Simulation summary

ordered Hf0.5Zr0.5OS (space group P4mm, no. 99) / DFT-HSE06 / magnetic moment per atom 0.00 Bohr magnetons per atom
Ba3Ti3O6(BO3)2 (space group P-62m, no. 189) / r2SCAN+rVV10 / formation energy -3.27 eV per atom
LiBeP (space group P4/nmm, no. 129) / r2SCAN+rVV10 / calculated min. direct gap 1.96 eV
Mg3GaN (space group Pm-3m, no. 221) / DFT-r2SCAN / formation energy -0.46 eV per atom
InPSe2S2 (space group C2, no. 5) / DD-r2SCANH with spin-orbit coupling / minimum direct energy gap less the fundamental gap with the dielectric-dependent hybrid DD-r²SCANH 0.32 eV
Sc4Ir7Ge6 (space group Im-3m) / r2SCAN, at 300 K with vibrations / vibrationally corrected r²SCAN volume at room temperature 16.04 Å³/atom
monoclinic Ga2S3 (space group Cc) / DFT-r2SCAN / magnetic moment per atom 0.00 Bohr magnetons per atom
Ca3ZnO (space group Pm-3m, no. 221) / DFT-r2SCAN / shear modulus μ 32 GPa / modulus of elasticity 79 GPa
ScGa2 (space group Imma), (103) surface / DFT-r2SCAN / work function φ 4.22 eV
rocksalt SnP (space group Fm-3m, no. 225) / r2SCAN, from the Fermi surface / average unscreened plasma frequency 8.87 eV
ordered In0.5Al0.5As (space group R3m, no. 160), donors: 5, acceptors: 5, bias: 0.3 / Kwant, on bands from HSE06 with spin-orbit coupling / tunneling current density at 0.3 V reverse bias 5.3 log₁₀ of A/cm² / zero-bias specific tunnel resistance -5.4 log₁₀ of Ω cm² / forward-bias peak tunneling current 4 log₁₀ of A/cm²
(01-11)-oriented GeB39As37Te surface (space group P3, no. 143) / DFT-r2SCAN (remark: may be polar) / surface formation energy 1.66 J m⁻²